Relaxed structures from a DFT study of the reaction CoCp(CO)2 → Co(C5H5)(CO)* + CO* (dissociative adsorption) on bare Cu(111)

They can include metastable forms and reference structures, such as a clean host or a free molecule. Learned potentials proposed many of the starting structures, and made any amorphous part.

A slab (C7CoCu64H5O2), relaxed in r2SCAN+rVV10 with the first 32 atoms held:
79
Lattice="10.07 0 0 -5.035 8.7209 0 0 0 25" pbc="T T F"
Cu 0 1.454 6
Cu 2.518 1.454 6
Cu 5.035 1.454 6
Cu 7.553 1.454 6
Cu -1.259 3.634 6
Cu 1.259 3.634 6
Cu 3.776 3.634 6
Cu 6.294 3.634 6
Cu -2.517 5.814 6
Cu 0 5.814 6
Cu 2.517 5.814 6
Cu 5.035 5.814 6
Cu -3.776 7.994 6
Cu -1.259 7.994 6
Cu 1.259 7.994 6
Cu 3.776 7.994 6
Cu 1.259 0.727 8.056
Cu 3.776 0.727 8.056
Cu 6.294 0.727 8.056
Cu 8.811 0.727 8.056
Cu 0 2.907 8.056
Cu 2.517 2.907 8.056
Cu 5.035 2.907 8.056
Cu 7.552 2.907 8.056
Cu -1.259 5.087 8.056
Cu 1.259 5.087 8.056
Cu 3.776 5.087 8.056
Cu 6.294 5.087 8.056
Cu -2.518 7.267 8.056
Cu 0 7.267 8.056
Cu 2.518 7.267 8.056
Cu 5.035 7.267 8.056
Cu 2.512 0.009 10.089
Cu 5.026 0.025 10.099
Cu 7.544 0.009 10.088
Cu 10.064 0.006 10.093
Cu 1.254 2.186 10.096
Cu 3.776 2.198 10.127
Cu 6.28 2.196 10.125
Cu 8.803 2.185 10.094
Cu 5.028 4.348 10.135
Cu -0.009 4.367 10.087
Cu 2.529 4.354 10.126
Cu 7.524 4.352 10.126
Cu -1.267 6.54 10.082
Cu 1.251 6.54 10.081
Cu 3.768 6.543 10.091
Cu 6.288 6.544 10.089
Cu 2.493 1.449 12.122
Cu 7.564 1.445 12.121
Cu -0.007 1.456 12.141
Cu -1.248 3.631 12.119
Cu 1.222 3.632 12.12
Cu -2.521 5.834 12.118
Cu -0.012 5.824 12.116
Cu 2.495 5.839 12.118
Cu 5.029 5.858 12.099
Cu -3.786 8.009 12.129
Cu -1.276 7.989 12.097
Cu 1.256 7.991 12.089
Cu 3.769 8.011 12.128
Cu 5.028 1.455 12.177
Cu 3.728 3.65 12.272
Cu 6.315 3.637 12.278
C 6.379 4.089 14.238
C 3.747 4.261 14.194
H 5.648 0.01 14.408
Co 4.979 2.936 14.406
H 3.077 0.713 14.777
O 3.122 5.057 14.784
O 7.114 4.75 14.864
C 5.294 0.851 14.987
C 3.938 1.204 15.208
C 6.107 1.756 15.724
H 7.186 1.762 15.738
C 3.914 2.314 16.1
C 5.25 2.657 16.43
H 3.028 2.827 16.442
H 5.566 3.464 17.071

A slab (C7CoCu64H5O2), relaxed in r2SCAN+rVV10 with the first 32 atoms held:
79
Lattice="10.07 0 0 -5.035 8.7209 0 0 0 25" pbc="T T F"
Cu 0 1.454 6
Cu 2.518 1.454 6
Cu 5.035 1.454 6
Cu 7.553 1.454 6
Cu -1.259 3.634 6
Cu 1.259 3.634 6
Cu 3.776 3.634 6
Cu 6.294 3.634 6
Cu -2.517 5.814 6
Cu 0 5.814 6
Cu 2.517 5.814 6
Cu 5.035 5.814 6
Cu -3.776 7.994 6
Cu -1.259 7.994 6
Cu 1.259 7.994 6
Cu 3.776 7.994 6
Cu 1.259 0.727 8.056
Cu 3.776 0.727 8.056
Cu 6.294 0.727 8.056
Cu 8.811 0.727 8.056
Cu 0 2.907 8.056
Cu 2.517 2.907 8.056
Cu 5.035 2.907 8.056
Cu 7.552 2.907 8.056
Cu -1.259 5.087 8.056
Cu 1.259 5.087 8.056
Cu 3.776 5.087 8.056
Cu 6.294 5.087 8.056
Cu -2.518 7.267 8.056
Cu 0 7.267 8.056
Cu 2.518 7.267 8.056
Cu 5.035 7.267 8.056
Cu 2.513 0.002 10.094
Cu 5.032 0.002 10.085
Cu 7.542 0.008 10.091
Cu 1.253 2.185 10.084
Cu 3.772 2.183 10.094
Cu 6.291 2.205 10.119
Cu 8.798 2.199 10.101
Cu -0.023 4.362 10.104
Cu 2.515 4.369 10.086
Cu 5.046 4.356 10.118
Cu -3.767 6.534 10.119
Cu -1.282 6.531 10.119
Cu 1.246 6.545 10.092
Cu 3.767 6.545 10.088
Cu 5.026 8.719 10.085
Cu 7.535 4.37 10.151
Cu 0.001 1.449 12.092
Cu 5.019 1.437 12.118
Cu 7.547 1.438 12.122
Cu 2.504 1.462 12.123
Cu 1.264 3.635 12.098
Cu 3.752 3.636 12.119
Cu 0.009 5.823 12.124
Cu 2.503 5.822 12.126
Cu 4.997 5.834 12.101
Cu -3.791 8.017 12.118
Cu -1.252 8.017 12.117
Cu 1.253 7.996 12.136
Cu 3.761 8.002 12.125
Cu -1.261 3.633 12.175
Cu 6.267 3.611 12.277
Cu -2.512 5.851 12.275
C 5.82 3.829 14.225
C -2.985 6.13 14.217
Co -2.522 4.383 14.408
H -0.663 2.044 14.493
H 0.432 4.502 14.66
O 4.86 3.587 14.85
O -3.32 7.079 14.816
C -1.062 2.885 15.042
C -0.479 4.175 15.142
C 7.829 2.876 15.837
H 7.152 2.042 15.944
C -1.295 4.957 16.006
H -1.126 5.991 16.263
C -2.384 4.156 16.448
H 6.888 4.465 17.105

A slab (C7CoCu64H5O2), relaxed in r2SCAN+rVV10 with the first 32 atoms held:
79
Lattice="10.07 0 0 -5.035 8.7209 0 0 0 25" pbc="T T F"
Cu 0 1.454 6
Cu 2.518 1.454 6
Cu 5.035 1.454 6
Cu 7.552 1.454 6
Cu -1.259 3.634 6
Cu 1.259 3.634 6
Cu 3.776 3.634 6
Cu 6.294 3.634 6
Cu -2.518 5.814 6
Cu 0 5.814 6
Cu 2.518 5.814 6
Cu 5.035 5.814 6
Cu -3.776 7.994 6
Cu -1.259 7.994 6
Cu 1.259 7.994 6
Cu 3.776 7.994 6
Cu 1.259 0.727 8.056
Cu 3.776 0.727 8.056
Cu 6.294 0.727 8.056
Cu 8.811 0.727 8.056
Cu 0 2.907 8.056
Cu 2.518 2.907 8.056
Cu 5.035 2.907 8.056
Cu 7.552 2.907 8.056
Cu -1.259 5.087 8.056
Cu 1.259 5.087 8.056
Cu 3.776 5.087 8.056
Cu 6.294 5.087 8.056
Cu -2.518 7.267 8.056
Cu 0 7.267 8.056
Cu 2.518 7.267 8.056
Cu 5.035 7.267 8.056
Cu 2.511 0.005 10.095
Cu 5.026 0.028 10.126
Cu 7.542 0.004 10.089
Cu 10.063 0.003 10.093
Cu 1.256 2.183 10.089
Cu 3.782 2.183 10.126
Cu 6.271 2.192 10.135
Cu 8.802 2.187 10.091
Cu -0.012 4.367 10.082
Cu 2.528 4.356 10.1
Cu 5.036 4.352 10.126
Cu 7.526 4.354 10.126
Cu -1.264 6.545 10.089
Cu 1.247 6.548 10.083
Cu 3.771 6.541 10.09
Cu 6.285 6.542 10.096
Cu 2.487 1.448 12.121
Cu 7.575 1.437 12.099
Cu -0.001 1.453 12.128
Cu -1.247 3.639 12.12
Cu 1.239 3.639 12.093
Cu -2.521 5.845 12.121
Cu -0.005 5.818 12.118
Cu 2.501 5.829 12.098
Cu 5.022 5.839 12.121
Cu -3.79 8 12.141
Cu -1.286 7.985 12.121
Cu 1.259 7.985 12.119
Cu 3.774 7.995 12.128
Cu 3.762 3.64 12.173
Cu 5.008 1.43 12.279
Cu 6.308 3.668 12.273
C 5.409 1.15 14.231
C 6.813 3.373 14.199
Co 5.058 2.93 14.403
H 2.115 3.448 14.497
H 3.755 5.581 14.657
O 7.806 3.531 14.801
O 5.66 0.193 14.856
C 3.046 3.498 15.043
C 3.902 4.625 15.14
C 3.602 2.458 15.837
H 3.192 1.465 15.946
C 4.981 4.281 16.003
H 5.81 4.923 16.257
C 4.797 2.943 16.445
H 5.451 2.389 17.1

A slab (C7CoCu64H5O2), relaxed in r2SCAN+rVV10 with the first 32 atoms held:
79
Lattice="10.07 0 0 -5.035 8.7209 0 0 0 25" pbc="T T F"
Cu 0 1.454 6
Cu 2.518 1.454 6
Cu 5.035 1.454 6
Cu 7.553 1.454 6
Cu -1.259 3.634 6
Cu 1.259 3.634 6
Cu 3.776 3.634 6
Cu 6.294 3.634 6
Cu -2.517 5.814 6
Cu 0 5.814 6
Cu 2.517 5.814 6
Cu 5.035 5.814 6
Cu -3.776 7.994 6
Cu -1.259 7.994 6
Cu 1.259 7.994 6
Cu 3.776 7.994 6
Cu 1.259 0.727 8.056
Cu 3.776 0.727 8.056
Cu 6.294 0.727 8.056
Cu 8.811 0.727 8.056
Cu 0 2.907 8.056
Cu 2.517 2.907 8.056
Cu 5.035 2.907 8.056
Cu 7.552 2.907 8.056
Cu -1.259 5.087 8.056
Cu 1.259 5.087 8.056
Cu 3.776 5.087 8.056
Cu 6.294 5.087 8.056
Cu -2.518 7.267 8.056
Cu 0 7.267 8.056
Cu 2.518 7.267 8.056
Cu 5.035 7.267 8.056
Cu 2.515 0.012 10.093
Cu 5.03 0.016 10.097
Cu 7.547 0.011 10.107
Cu 10.059 0.005 10.093
Cu 1.241 2.174 10.12
Cu 3.781 2.194 10.104
Cu 6.3 2.181 10.116
Cu 8.797 2.175 10.105
Cu -0.002 4.366 10.083
Cu 2.526 4.359 10.108
Cu 5.029 4.358 10.104
Cu 7.529 4.355 10.112
Cu -1.262 6.539 10.087
Cu 1.256 6.541 10.086
Cu 6.28 6.537 10.099
Cu 3.77 6.56 10.12
Cu 2.511 1.46 12.127
Cu 1.245 3.646 12.126
Cu -1.241 3.658 12.097
Cu -2.513 5.838 12.11
Cu -0.002 5.819 12.128
Cu 2.5 5.821 12.138
Cu 5.012 5.826 12.141
Cu -3.769 7.992 12.116
Cu -1.267 7.981 12.103
Cu 1.234 7.975 12.116
Cu 5.025 1.431 12.158
Cu -0.005 1.464 12.211
Cu 7.52 1.46 12.227
Cu 6.282 3.64 12.186
Cu 3.75 3.651 12.193
Cu 3.763 7.995 12.217
C 8.831 0.727 13.613
Co 5.042 2.854 14.167
C 6.394 3.944 14.233
H 2.693 1.075 14.404
O 8.79 0.757 14.782
O 7.204 4.605 14.761
C 3.469 1.634 14.913
H 5.112 0.126 15.102
C 4.735 1.114 15.318
H 2.501 3.62 15.261
C 3.348 2.967 15.406
C 5.395 2.122 16.061
C 4.536 3.27 16.115
H 6.383 2.049 16.49
H 4.768 4.208 16.596

A slab (C7CoCu64H5O2), relaxed in r2SCAN+rVV10 with the first 32 atoms held:
79
Lattice="10.07 0 0 -5.035 8.7209 0 0 0 25" pbc="T T F"
Cu 0 1.454 6
Cu 2.518 1.454 6
Cu 5.035 1.454 6
Cu 7.553 1.454 6
Cu -1.259 3.634 6
Cu 1.259 3.634 6
Cu 3.776 3.634 6
Cu 6.294 3.634 6
Cu -2.517 5.814 6
Cu 0 5.814 6
Cu 2.517 5.814 6
Cu 5.035 5.814 6
Cu -3.776 7.994 6
Cu -1.259 7.994 6
Cu 1.259 7.994 6
Cu 3.776 7.994 6
Cu 1.259 0.727 8.056
Cu 3.776 0.727 8.056
Cu 6.294 0.727 8.056
Cu 8.811 0.727 8.056
Cu 0 2.907 8.056
Cu 2.517 2.907 8.056
Cu 5.035 2.907 8.056
Cu 7.552 2.907 8.056
Cu -1.259 5.087 8.056
Cu 1.259 5.087 8.056
Cu 3.776 5.087 8.056
Cu 6.294 5.087 8.056
Cu -2.518 7.267 8.056
Cu 0 7.267 8.056
Cu 2.518 7.267 8.056
Cu 5.035 7.267 8.056
Cu 2.519 0.004 10.096
Cu 5.042 0.008 10.105
Cu 7.541 0.006 10.102
Cu 1.25 2.188 10.087
Cu 3.779 2.18 10.097
Cu 6.291 2.193 10.117
Cu 8.789 2.172 10.112
Cu -0.003 4.366 10.082
Cu 2.511 4.369 10.085
Cu 5.033 4.361 10.106
Cu 7.535 4.36 10.107
Cu -1.281 6.54 10.117
Cu 3.784 6.538 10.123
Cu 6.285 6.54 10.093
Cu 1.255 6.563 10.108
Cu 5.019 8.72 10.097
Cu 0.016 1.457 12.108
Cu 2.491 1.467 12.114
Cu 1.254 3.643 12.124
Cu 3.734 3.639 12.12
Cu -1.234 3.65 12.098
Cu -0.004 5.813 12.115
Cu 2.505 5.813 12.133
Cu -3.786 8.018 12.122
Cu -1.268 8.002 12.127
Cu 3.767 7.991 12.149
Cu 7.549 1.447 12.187
Cu 4.989 1.476 12.158
Cu 6.267 3.619 12.218
Cu -2.52 5.818 12.203
Cu 5.015 5.82 12.219
Cu 1.255 7.99 12.195
C 6.287 5.133 13.608
Co 6.225 0.816 14.169
C 7.693 1.745 14.233
H -1.291 7.952 14.412
O 8.561 2.328 14.761
O 6.302 5.068 14.776
C -0.495 8.482 14.92
H 3.705 1.827 15.121
C 4.499 1.128 15.332
H 1.027 6.877 15.253
C 0.714 7.899 15.402
C 6.452 0.181 16.113
C 5.679 1.389 16.069
H 5.962 2.337 16.5
H 7.415 0.067 16.587

A slab (C7CoCu64H5O2), relaxed in r2SCAN+rVV10 with the first 32 atoms held:
79
Lattice="10.07 0 0 -5.035 8.7209 0 0 0 25" pbc="T T F"
Cu 0 1.454 6
Cu 2.518 1.454 6
Cu 5.035 1.454 6
Cu 7.553 1.454 6
Cu -1.259 3.634 6
Cu 1.259 3.634 6
Cu 3.776 3.634 6
Cu 6.294 3.634 6
Cu -2.517 5.814 6
Cu 0 5.814 6
Cu 2.517 5.814 6
Cu 5.035 5.814 6
Cu -3.776 7.994 6
Cu -1.259 7.994 6
Cu 1.259 7.994 6
Cu 3.776 7.994 6
Cu 1.259 0.727 8.056
Cu 3.776 0.727 8.056
Cu 6.294 0.727 8.056
Cu 8.811 0.727 8.056
Cu 0 2.907 8.056
Cu 2.517 2.907 8.056
Cu 5.035 2.907 8.056
Cu 7.552 2.907 8.056
Cu -1.259 5.087 8.056
Cu 1.259 5.087 8.056
Cu 3.776 5.087 8.056
Cu 6.294 5.087 8.056
Cu -2.518 7.267 8.056
Cu 0 7.267 8.056
Cu 2.518 7.267 8.056
Cu 5.035 7.267 8.056
Cu 2.517 0.004 10.088
Cu 7.546 0.02 10.119
Cu 1.256 2.194 10.1
Cu 3.769 2.2 10.11
Cu 6.291 2.195 10.106
Cu 8.8 2.188 10.093
Cu -0.021 4.358 10.117
Cu 2.519 4.369 10.106
Cu 5.039 4.355 10.115
Cu 7.538 4.359 10.107
Cu -1.26 6.543 10.086
Cu 1.266 6.535 10.112
Cu 3.765 6.532 10.105
Cu 6.275 6.535 10.096
Cu -0.005 8.718 10.085
Cu 5.023 8.718 10.089
Cu 0.001 1.449 12.111
Cu 2.5 1.432 12.115
Cu 5.027 1.424 12.1
Cu 1.231 3.655 12.129
Cu -2.515 5.847 12.111
Cu -0.015 5.829 12.139
Cu -3.773 8.007 12.095
Cu -1.264 7.993 12.129
Cu 1.245 7.999 12.134
Cu 3.763 8.003 12.123
Cu 7.542 1.453 12.218
Cu -1.269 3.649 12.211
Cu 3.774 3.626 12.176
Cu 6.267 3.657 12.236
Cu 2.496 5.832 12.21
Cu 5.041 5.831 12.156
C 7.572 2.898 13.615
C 3.255 3.418 14.186
Co 3.845 5.047 14.169
H 4.756 7.833 14.429
O 2.868 2.42 14.671
O 7.532 2.934 14.784
C 4.489 6.916 14.939
H 6.455 5.855 15.101
C 5.399 5.885 15.324
H 2.297 7.173 15.307
C 3.193 6.586 15.437
C 4.668 4.918 16.055
C 3.302 5.353 16.126
H 5.066 4.003 16.466
H 2.496 4.819 16.604

A slab (C7CoCu64H5O2), relaxed in r2SCAN+rVV10 with the first 32 atoms held:
79
Lattice="10.07 0 0 -5.035 8.7209 0 0 0 25" pbc="T T F"
Cu 0 1.454 6
Cu 2.518 1.454 6
Cu 5.035 1.454 6
Cu 7.552 1.454 6
Cu -1.259 3.634 6
Cu 1.259 3.634 6
Cu 3.776 3.634 6
Cu 6.294 3.634 6
Cu -2.518 5.814 6
Cu 0 5.814 6
Cu 2.518 5.814 6
Cu 5.035 5.814 6
Cu -3.776 7.994 6
Cu -1.259 7.994 6
Cu 1.259 7.994 6
Cu 3.776 7.994 6
Cu 1.259 0.727 8.056
Cu 3.776 0.727 8.056
Cu 6.294 0.727 8.056
Cu 8.811 0.727 8.056
Cu 0 2.907 8.056
Cu 2.518 2.907 8.056
Cu 5.035 2.907 8.056
Cu 7.552 2.907 8.056
Cu -1.259 5.087 8.056
Cu 1.259 5.087 8.056
Cu 3.776 5.087 8.056
Cu 6.294 5.087 8.056
Cu -2.518 7.267 8.056
Cu 0 7.267 8.056
Cu 2.518 7.267 8.056
Cu 5.035 7.267 8.056
Cu 2.514 0.003 10.084
Cu 5.027 0.005 10.085
Cu -1.263 2.198 10.108
Cu 1.245 2.204 10.113
Cu 3.77 2.202 10.118
Cu 6.283 2.194 10.104
Cu -2.515 4.364 10.12
Cu 0 4.365 10.071
Cu 2.502 4.361 10.123
Cu 5.021 4.364 10.101
Cu -1.258 6.534 10.104
Cu 1.256 6.525 10.128
Cu 3.769 6.532 10.101
Cu 6.281 6.54 10.092
Cu 2.515 8.718 10.099
Cu 5.024 8.718 10.093
Cu -0.012 1.434 12.128
Cu 2.494 1.442 12.11
Cu 5.034 1.437 12.116
Cu 7.54 1.455 12.131
Cu -2.537 5.84 12.131
Cu -3.773 8.01 12.113
Cu -1.269 8.002 12.127
Cu 1.241 8.007 12.117
Cu 3.769 7.996 12.127
Cu -1.282 3.627 12.202
Cu 1.246 3.637 12.216
Cu 3.762 3.643 12.198
Cu 6.288 3.653 12.152
Cu -0.023 5.834 12.191
Cu 2.517 5.829 12.187
Cu 5.062 5.842 12.152
C -0.08 4.375 13.598
C 4.144 3.416 14.233
Co 3.904 5.135 14.166
H 3.737 8.08 14.396
O 4.315 2.383 14.759
O -0.038 4.394 14.768
C 3.746 7.123 14.906
H 1.569 6.608 15.021
C 2.591 6.365 15.269
H 5.92 6.81 15.328
C 4.9 6.477 15.439
C 3.028 5.255 16.03
C 4.458 5.326 16.136
H 2.398 4.481 16.44
H 5.088 4.609 16.64
